First-principles data

Co$_3$NiAlSi$_3$ in R3, rhombohedral was studied in r²SCAN, where its calculated E$_{gap}$ equals 0.0 eV.
Within r2SCAN+rVV10, AsTe in Fm-3m is found to have a calculated E$_{gap}$ of 0.0 eV.
Within r²SCAN, LiMoO2 in P-1 is found to have a calculated E$_{gap}$ of 1.2 eV.
Cs4SnSe4 in P-43m was studied in HSE, where its calculated E$_{gap}$ equals 2.7 eV.
Ba$_4$Bi$_2$Se in I$\bar{4}$2d, tetragonal was studied in HSE, where its calculated E$_{gap}$ equals 1.3 eV.
half-Heusler YPdSb in F$\bar{4}$3m, cubic was studied in HSE, where its calculated E$_{gap}$ equals 0.4 eV.
K3SbSe3S in R3c was studied in HSE, where its calculated E$_{gap}$ equals 2.6 eV.
Li$_2$GeSe$_3$ in Cmc2$_1$, orthorhombic was studied in HSE, where its calculated E$_{gap}$ equals 2.6 eV.
Cs2Hf11TaTe8 in Cmmm was studied in r2SCAN+rVV10, where its calculated E$_{gap}$ equals 0.0 eV.
Within r2SCANh, Sr16Ca7HfGeW7O48 in P1 is found to have a calculated E$_{gap}$ of 4.1 eV.
Al6SnO11 in C2/m was studied in HSE, where its calculated E$_{gap}$ equals 4.6 eV.
Within HSE, ordered Hf$_{0.5}$Ti$_{0.5}$O$_2$ in Pca2$_1$, orthorhombic is found to have a calculated E$_{gap}$ of 4.6 eV. In the lab, Hf0.5Ti0.5O2 (orthorhombic, Pbcn) shows an optical gap of 3.42 eV (film, annealed, indirect allowed transition, XPS Hf:Ti 0.38:0.62, optical absorption).